crystal, system, method, remark, 0/-1 CTL with respect to the VBM of Ge [eV], E_CBM(Ge) − ε(0/-1) [eV], 0/-1 trap level above the valence band edge of amorphous GeO2 [eV], trap level (0/-1) below EC of a-GeO2 [eV], 0/-2 CTL with respect to the VBM of Ge [eV], E_CBM(Ge) − ε(0/-2) [eV]
V_O defect in the interface region of GeO2 on Ge(001), "a-GeO2 side, 0.9 Å from interface 2, site with 2 Ge nearest neighbors", HSE, one site in one model; one charge is only metastable; this method missed its lab check, 1.96, -1.30, 5.16, 0.03, 1.32, -0.65